DFT results

formula, case, theory, remark, result
amorphous Ga-Zn oxide (Ga:Zn = 1:1), "O atom (bonded to 3 Ga at 1.86 to 1.90 Å), defect-free, quenched sample 6", r2SCAN with semicore states, such values missed their lab check; a learned potential made the glass, ¹⁷O quadrupole coupling constant (C_Q) 5.75 MHz
amorphous InGaO_x (In/Ga = 1/1), "O atom (bonded to 1 In and 2 Ga; to 2 In and 1 Ga without the defect; 3.98 Å from the defect) at interstitial H (charge -1; as a hydroxyl; nearest metals Ga at 2.4 Å, In at 2.7 Å, In at 2.8 Å, Ga at 3.0 Å and Ga at 3.1 Å)", DFT (r2SCAN), "such values missed their lab check; a learned potential made the glass; it may ionize in a larger cell; metals trap two of the electrons, and in HSE06 such forms are almost never as stable as charge +1", ¹⁷O quadrupole coupling constant (C_Q) 4.41 MHz; electric field gradient asymmetry parameter 0.56